Lu₃H₂Br₄ (P3̄m1, no. 164) | r²SCAN+rVV10 | density ρ 7.30 g/cc | energy relative to competing phases 59 meV per atom | cohesive energy 4.17 eV per atom | electronic density of states at the Fermi level N(EF) 0.22 per eV per atom
Sn₂(SO₄)F₂ (C2/c, no. 15) | r²SCAN+rVV10 | density ρ 4.60 g/cc | energy relative to competing phases 126 meV per atom | cohesive energy 4.37 eV per atom
TlSnI₃ (Cmcm, no. 63) | r²SCAN+rVV10 | density ρ 5.93 g/cc | energy relative to competing phases -5 meV per atom | cohesive energy 2.65 eV per atom
B2 FeCo | r2SCAN | density ρ 8.34 g/cc | energy relative to competing phases -21 meV per atom | cohesive energy 4.91 eV per atom | electronic density of states at the Fermi level N(EF) 0.32 per eV per atom; vs observed: density 8.2 g/cm³ (wairauite)
RbScS₂ (R3̄m, no. 166) | r2SCAN | density ρ 3.32 g/cc | energy relative to competing phases -44 meV per atom | cohesive energy 4.67 eV per atom
LiBa₂CuTe₄ (P4̄m2, no. 115) | r²SCAN+rVV10 | density ρ 5.90 g/cc | energy relative to competing phases 66 meV per atom | cohesive energy 3.75 eV per atom | electronic density of states at the Fermi level N(EF) 0.12 per eV per atom
CaYIr₄ (F4̄3m, no. 216) | r2SCAN | density ρ 13.96 g/cc | energy relative to competing phases -2 meV per atom | cohesive energy 6.50 eV per atom | electronic density of states at the Fermi level N(EF) 0.89 per eV per atom
HfTiCCl₂ (P3m1, no. 156) | r²SCAN+rVV10 | density ρ 6.19 g/cc | energy relative to competing phases 11 meV per atom | cohesive energy 6.07 eV per atom | electronic density of states at the Fermi level N(EF) 0.26 per eV per atom
Cr₃As (Pm3̄n, no. 223) | r2SCAN | density ρ 7.31 g/cc | energy relative to competing phases 271 meV per atom | cohesive energy 3.26 eV per atom | electronic density of states at the Fermi level N(EF) 0.59 per eV per atom
CaPb3Br8 (Pm-3m) | r²SCAN+rVV10 | density ρ 5.65 g/cc | energy relative to competing phases 54 meV per atom | cohesive energy 3.26 eV per atom
CsRuCuAs₂ (I4̄m2, no. 119) | r2SCAN | density ρ 6.16 g/cc | energy relative to competing phases 59 meV per atom | cohesive energy 3.68 eV per atom | electronic density of states at the Fermi level N(EF) 0.45 per eV per atom
PbEuCl4 (P4/mmm) | r²SCAN+rVV10 | density ρ 5.01 g/cc | cohesive energy 3.92 eV per atom | electronic density of states at the Fermi level N(EF) 0.09 per eV per atom
BiPSeS₃ (P1̄, no. 2) | r²SCAN+D4 | density ρ 4.44 g/cc | energy relative to competing phases 8 meV per atom
LiSr₃TaO₆ (R3̄c, no. 167) | r2SCAN | density ρ 5.85 g/cc | energy relative to competing phases -19 meV per atom | cohesive energy 5.99 eV per atom
MgZrIr₂ (Fm3̄m, no. 225) | r2SCAN | density ρ 12.76 g/cc | energy relative to competing phases -75 meV per atom | cohesive energy 6.25 eV per atom | electronic density of states at the Fermi level N(EF) 0.08 per eV per atom
LaIrSi₃ (I4mm, no. 107) | r2SCAN | density ρ 7.60 g/cc | energy relative to competing phases -60 meV per atom | cohesive energy 5.91 eV per atom | electronic density of states at the Fermi level N(EF) 0.31 per eV per atom
L21 YbAu₂In | r2SCAN | density ρ 13.52 g/cc | energy relative to competing phases 8 meV per atom | cohesive energy 3.53 eV per atom | electronic density of states at the Fermi level N(EF) 0.69 per eV per atom
Si₄B₂As₄O₁₇ (Cm, no. 8) | r²SCAN+rVV10 | density ρ 3.44 g/cc | energy relative to competing phases 45 meV per atom | cohesive energy 5.70 eV per atom
HfMoSb (I4/mmm, no. 139) | r2SCAN | density ρ 10.39 g/cc | cohesive energy 5.22 eV per atom | electronic density of states at the Fermi level N(EF) 0.17 per eV per atom
TlFeO2 (I-42d) | r²SCAN+rVV10 | density ρ 7.54 g/cc | cohesive energy 4.58 eV per atom
Rb₂PdSe₂ (Immm, no. 71) | r²SCAN+rVV10 | density ρ 5.02 g/cc | energy relative to competing phases -53 meV per atom | cohesive energy 3.35 eV per atom
ScThB2N2 (Amm2) | r2SCAN | density ρ 7.54 g/cc | cohesive energy 6.62 eV per atom | electronic density of states at the Fermi level N(EF) 0.174 per eV per atom
PbPtTe (P213) | r²SCAN+rVV10 | density ρ 12.05 g/cc | energy relative to competing phases -26 meV per atom | cohesive energy 4.33 eV per atom | electronic density of states at the Fermi level N(EF) 0.18 per eV per atom
TiReC₂ (P6₃/mmc, no. 194) | r2SCAN | density ρ 10.78 g/cc | cohesive energy 7.18 eV per atom | electronic density of states at the Fermi level N(EF) 0.607 per eV per atom